DFT results

## orthorhombic Ni3Fr2Te4 (Fmmm)
r²SCAN+rVV10 results
conduction-band effective mass: 0.73 m0

## orthorhombic MnAg2SbSe4 (Pmn21), neutral v_Ag center, 32-atom simulation cell
GGA-PBEsol results
DOS near EF (about ±0.4 eV): 0.356 states/eV per atom
spin polarisation in the vicinity of the Fermi level: 74.38 %
M_tot per cell: 15 μ_B
largest single-site spin moment (m_max): 3.611 μ_B